Q: What does transition-state theory on rev-vdW-DF2//r2SCAN+rVV10 give for (cyclopentadienyl)tris(dimethylamido)hafnium adsorbed on a full inhibitor layer of hexanethiol (bound by HexSH + OH* → C6H13S* + H2O; 4.2 per nm²), less one molecule per cell, on amorphous HfO₂ with 6.7 OH per 100 Å² of surface (1.19 nm² cell) (remark: not checked against measurements; one patch of a glass that a learned potential made; the reference layer relaxed to a lower form; with estimated vibrations)?
A: The Arrhenius activation energy of molecular desorption (250 °C) is 0.73 eV, the log10 of the rate constant of molecular desorption in s⁻¹ (150 °C) is 10.4 and the log10 of the rate constant of molecular desorption in s⁻¹ (250 °C) is 12.1.